First-principles data

compound; space group; case; theory; remark; electron affinity [eV]; measured
zinc-blende gallium(III) nitride(110) surface; -; 6.4 Å thick film; PBEsol+D3; -; 4.16; GaN (P63mc): electron affinity 4.1 eV
α-LiFeO2-type lithium indate(100) surface; -; 10.8 Å thick film; DFT (PBE); -; 3.64; -
BiSbSeTe₂; R3m, no. 160; 2D sheet, N = 2 layers; HSE06@PBE; doubtful; 4.05; -
ilmenite sodium metaantimonate(112̄0) surface; -; 10.7 Å thick film; r2SCAN meta-GGA; -; 4.64; -
TaPO₅(100) surface; P4/nmm, no. 129; 12.9 Å thick film; vdW-DF-cx; -; 5.07; -
InGaN2; -; (11-20) film, about 8 Å thick (on the ordered crystal's own axes), with As for the outermost In; DFT (PBEsol); -; 3.91; -
TiSrBaO₄(100) surface; I4mm, no. 107; 9.8 Å thick film; DFT (PBE); -; 1.98; -
CrPCl; P3m1, no. 156; 2D sheet, 1L; DFT-LDA; doubtful; 5.46; -
Sn₂SSe₃; Pm, no. 6; 2D sheet, 1L; HSE06@PBE; doubtful; 5.02; -
chalcopyrite CuGaSe2; I-42d; (110) surface, 9.9 Å film; HSE06 hybrid DFT; -; 3.82; CuGaSe2 (I-42d): electron affinity 4 eV
Sn₂SiGe₃(010) surface; Cm, no. 8; 4.3 Å thick hydrogen-passivated film; DFT (PBEsol); -; 3.31; -
tin(II) sulfide (SnS); Pnma, no. 62; (010) slab, 6.0 Å thick film; DFT-LDA; -; 4.48; SnS (Pnma): electron affinity 3.65 eV (single crystal, 300 K, XPS and IPES)